Task: estimate the DD-PBE0 result for low-density amorphous InGaZnO4 (mass density 5.53 g/cm³) containing an O_i defect (at a site where it rests at charge 0 as a peroxide ion, with O bonded to Ga at 1.91 Å, Zn at 2.02 Å, and O bonded to Zn at 1.90 Å, In at 2.20 Å) (remark: a learned potential made the glass; not checked against measurements, and a related check on crystals missed; a single hole may be bound too weakly; one site in one model; includes a lasting rearrangement of the glass; a lower form of another sort isn't counted).
Answer: transition level below conduction band (0/-1) 1.23 eV, transition level below conduction band (-1/-2) 2.09 eV, transition level above valence band (0/-1) 2.48 eV and transition level above valence band (-1/-2) 1.63 eV